Cl$_{2}$CsO$_{2}$Ta (space group P$\bar{6}$2m, No. 189)
functional: r2SCAN+rVV10
ρ: 5.17 g/cm^3
formation energy with respect to competing phases: -20 meV/atom
crystal binding energy relative to isolated atoms: 5.53 eV per atom

(C3N3Cl3)(CCl4) (space group R3m)
functional: r2SCAN+D4
ρ: 1.84 g/cm^3
formation energy with respect to competing phases: 80 meV/atom

Na5AgSb2 (space group R-3m)
functional: r2SCAN+rVV10
ρ: 3.55 g/cm^3
crystal binding energy relative to isolated atoms: 2.26 eV per atom

BrTe$_{2}$ (space group P$\bar{1}$, No. 2)
functional: rev-vdW-DF2
ρ: 5.31 g/cm^3
formation energy with respect to competing phases: 117 meV/atom
measured: BrTe2 (Pnma): density 5.61 g/cm³ (single crystal, observed density, direct density measurement)